DFT results

At the HSE06 on r2SCAN geometries level, a Ga atom (with a share of the trapped electrons; neighbours O at 1.91 and 1.98 Å; nearest metal Zn at 2.57 Å; 2.39 Å from the defect) at an O vacancy holding one H (charge -1; as H on metal; the missing O was bonded to 3 In and 1 Ga; nearest metals In at 2.1 Å, In at 2.3 Å, Ga at 2.4 Å, In at 2.6 Å and Ga at 3.7 Å) in amorphous InGaZnO4 (remark: such values missed their lab check; a learned potential made the glass; metals trap two of the electrons, and in HSE06 such forms are almost never as stable as charge +1; the sign means little, as η is near 1) shows a gallium-71 quadrupolar coupling C_Q of -41.7 MHz and an electric-field-gradient (EFG) asymmetry η of 0.92.